{"compound": "C", "system": "2D form, +1% uniaxial strain in its plane, at right angles to a shortest lattice vector, other dimensions held", "method": "GFN1-xTB (tight binding)", "remark": "doubtful: the k-mesh, or the interpolation on it, may be too coarse", "strain-induced change in total energy [meV per atom]": 2.692, "in-plane uniaxial stress (+ tensile, − compressive) [N/m]": 3.460}
{"compound": "La3Tl", "space_group": "Pm-3m", "system": "+1.2% biaxial strain in the (001) plane", "method": "CHGNet 0.3.0 (machine-learned potential)", "strain-induced change in total energy [meV per atom]": 0.080, "avg. in-plane stress (+ = tension) [GPa]": 0.032}
{"compound": "HfZrO4", "space_group": "Pban", "system": "-1% biaxial strain in the (100) plane", "method": "PET-OMAD-S (machine-learned potential)", "strain-induced change in total energy [meV per atom]": 2.773, "avg. in-plane stress (+ = tension) [GPa]": -4.161}
{"compound": "SnSSe", "space_group": "C2/m", "system": "+1% uniaxial strain along [010], other dimensions held", "method": "PET-OMAD-S+D3(BJ) (machine-learned potential)", "strain-induced change in total energy [meV per atom]": 0.795, "axial stress under uniaxial loading (tensile positive) [GPa]": 1.111}
{"compound": "Ba6SiGeO10", "space_group": "I-42m", "system": "-0.5% biaxial strain in the (110) plane", "method": "rigid-ion Morse (force field)", "strain-induced change in total energy [meV per atom]": 0.338, "avg. in-plane stress (+ = tension) [GPa]": -0.631}
{"compound": "SiO2", "space_group": "P212121", "system": "-1.5% biaxial strain in the (100) plane", "method": "non-SCC DFTB (tight binding)", "strain-induced change in total energy [meV per atom]": 1.357, "avg. in-plane stress (+ = tension) [GPa]": -1.080}
{"compound": "SbSeI", "space_group": "Pnma", "system": "+1.2% biaxial strain in the (100) plane", "method": "PBE+D3(BJ)", "strain-induced change in total energy [meV per atom]": 1.223, "avg. in-plane stress (+ = tension) [GPa]": 0.541}
{"compound": "rutile GeO2", "space_group": "P4_2/mnm", "system": "+1% biaxial strain in the (001) plane", "method": "PBE", "strain-induced change in total energy [meV per atom]": 1.540, "avg. in-plane stress (+ = tension) [GPa]": 2.885}
{"compound": "wurtzite MgO", "space_group": "P6_3mc", "system": "+5.4% shear strain between [1-100] and [0001]", "method": "SevenNet-0 (machine-learned potential)", "strain-induced change in total energy [meV per atom]": 5.446, "τ [GPa]": 2.635}
{"compound": "B1 ScN", "system": "-1% biaxial strain in the (001) plane", "method": "PET-OMat-S (machine-learned potential)", "strain-induced change in total energy [meV per atom]": 3.174, "avg. in-plane stress (+ = tension) [GPa]": -4.503}
{"compound": "TaNbV2N4", "space_group": "Pm", "system": "+1.5% uniaxial strain along [100], other dimensions held", "method": "PET-OMat-S (machine-learned potential)", "strain-induced change in total energy [meV per atom]": 4.136, "axial stress under uniaxial loading (tensile positive) [GPa]": 8.877}
{"compound": "NaCl-type TmN", "system": "+1.2% shear strain between [001] and [110]", "method": "MACE-MPA-0 (machine-learned potential)", "strain-induced change in total energy [meV per atom]": 0.825, "τ [GPa]": 1.603}
{"compound": "AlTaN2O", "space_group": "C2/m", "system": "+2.4% biaxial strain in the (001) plane", "method": "SevenNet-l3i5 (machine-learned potential)", "strain-induced change in total energy [meV per atom]": 16.79, "avg. in-plane stress (+ = tension) [GPa]": 9.004}
{"compound": "Au3In2", "space_group": "P-3m1", "system": "+2% biaxial strain in the (0001) plane, other dimensions held", "method": "MACE-MPA-0 (machine-learned potential)", "strain-induced change in total energy [meV per atom]": 8.248, "avg. in-plane stress (+ = tension) [GPa]": 2.811}
{"compound": "half-Heusler LiMgP", "space_group": "F-43m", "system": "-0.5% uniaxial strain along [110]", "method": "LDA", "strain-induced change in total energy [meV per atom]": 0.158, "axial stress under uniaxial loading (tensile positive) [GPa]": -0.548}
{"compound": "anatase TiO2", "space_group": "I41/amd", "system": "-3% biaxial strain in the (110) plane, other dimensions held", "method": "Buckingham (force field)", "strain-induced change in total energy [meV per atom]": 24.79, "avg. in-plane stress (+ = tension) [GPa]": -12.46}
{"compound": "Li4PbSe2I2", "space_group": "P4/mmm", "system": "+3.6% uniaxial strain along [100]", "method": "PET-MAD-S 1.6 (machine-learned potential)", "strain-induced change in total energy [meV per atom]": 3.116, "axial stress under uniaxial loading (tensile positive) [GPa]": 1.018}
{"compound": "CdMg3Sn2O8", "space_group": "Imm2", "system": "+1.5% shear strain between [010] and [100]", "method": "PBEsol", "strain-induced change in total energy [meV per atom]": 0.327, "τ [GPa]": 0.560}
{"compound": "cubic BaZrO3", "space_group": "Pm-3m", "system": "+2.4% uniaxial strain along [111]", "method": "PET-OMAD-S (machine-learned potential)", "strain-induced change in total energy [meV per atom]": 5.261, "axial stress under uniaxial loading (tensile positive) [GPa]": 4.771}
{"compound": "In2Ga3N2As3", "space_group": "Imm2", "system": "+1% uniaxial strain along [100]", "method": "r2SCAN+D3(BJ)", "strain-induced change in total energy [meV per atom]": 0.715, "axial stress under uniaxial loading (tensile positive) [GPa]": 1.192}
{"compound": "Sc3AlN4", "space_group": "C2/m", "system": "-1.6% biaxial strain in the (001) plane", "method": "PET-OMat-S (machine-learned potential)", "strain-induced change in total energy [meV per atom]": 7.914, "avg. in-plane stress (+ = tension) [GPa]": -7.509}
{"compound": "Pb2SSe", "space_group": "P4/mmm", "system": "+2.4% biaxial strain in the (110) plane, other dimensions held", "method": "PBEsol+SOC", "strain-induced change in total energy [meV per atom]": 13.81, "avg. in-plane stress (+ = tension) [GPa]": 3.233}
{"compound": "Ge2As2Te5", "space_group": "P-3m1", "system": "-1.2% biaxial strain in the (0001) plane", "method": "LDA", "strain-induced change in total energy [meV per atom]": 2.439, "avg. in-plane stress (+ = tension) [GPa]": -1.251}
{"compound": "Cs2LiVS4", "space_group": "Fddd", "system": "+2.4% uniaxial strain along [010], other dimensions held", "method": "MACE-MPA-0 (machine-learned potential)", "strain-induced change in total energy [meV per atom]": 1.341, "axial stress under uniaxial loading (tensile positive) [GPa]": 0.531}